hybrid DFT (HSE06) run on AlBN₂ (P3m1), (112̄0) surface plane, 8.6 Å thick finished: calculated lowest direct bandgap = 3.804 eV
DFT-PBE run on CaF2-type NiSi₂, (111) surface plane, 9.3 Å thick finished: E_vac − E_F = 4.5 eV; vs lab value: NiSi2 (Fm-3m): work function 5.03 eV
DFT-PBE run on MoCrO4 (Cmmm), (100) surface, 9.7 Å film (remark: not the ground state) finished: surface energy γ = 1.1 J/m²
hybrid DFT (HSE06) run on WTi3Te8 (P-6m2), As substituting for Te (site 3 of 4), 1 in 32 (remark: doubtful) finished: total spin magnetic moment of the cell = 1 μB